Relaxed structures from a DFT study of the aqueous cleavage of the Si-N bond of Si(NH2)2-NH in the ring Si(NH2)2NH(SiH2NH) (a cluster model of silicon nitride) by H3PO4; 3 further explicit waters

They can include metastable forms and fragments. Learned potentials proposed many of the starting structures.

A reactant or product on its own (11 H, 4 N, 4 O, 1 P and 2 Si atoms, singlet), relaxed in B3LYP-D4 in a continuum of water:
22
pbc="F F F"
N 1.925 0.554 -1.494
Si 0.83 -0.686 -2.092
N 0.07 -1.469 -0.757
Si -0.851 -0.829 0.526
N 0.004 -0.742 2.039
N -2.316 -1.636 0.752
O -1.041 0.784 0.071
P -0.513 2.193 0.56
O -1.561 3.234 0.606
O 0.634 2.572 -0.433
O 0.127 1.909 1.974
H 2.44 1.04 -2.235
H 2.618 0.213 -0.82
H -0.115 0.041 -2.97
H 1.52 -1.746 -2.864
H 0.192 -2.484 -0.74
H 0.93 -1.174 2.047
H -0.5 -1.051 2.873
H -2.808 -1.598 1.643
H -2.961 -1.782 -0.022
H 1.178 1.76 -0.826
H 0.195 0.898 2.163
